Computed values

r2SCAN+U run on SrMnSeO6 [P312, no. 149] finished: mass per unit volume = 4.67 g/cm3, formation energy with respect to competing phases = 81 meV per atom
r2SCAN meta-GGA run on Ta4Pt3Se6S8 [P-3] finished: mass per unit volume = 7.41 g/cm3, formation energy with respect to competing phases = 11 meV per atom, E_coh = 5.02 eV atom⁻¹, density of states at the Fermi energy = 0.39 per eV per atom
r2SCAN+rVV10 run on Pt2BiSb [Pmmn, no. 59] finished: mass per unit volume = 13.80 g/cm3, formation energy with respect to competing phases = -3 meV per atom, E_coh = 4.75 eV atom⁻¹, density of states at the Fermi energy = 0.44 per eV per atom
r2SCAN+rVV10 run on NaBr [F-43m, no. 216] finished: mass per unit volume = 2.50 g/cm3, formation energy with respect to competing phases = 129 meV per atom, E_coh = 2.98 eV atom⁻¹ [experiment: NaBr (Fm-3m): cohesive energy 139.5 kcal/mol, or 3.025 eV per atom (298 K); NaBr (cubic, Fm-3m): density 3.203 g/cm³ (298 K)]